r2SCAN gives ZrSnO4 (Cmmm) a net moment of 0.00 μB per atom.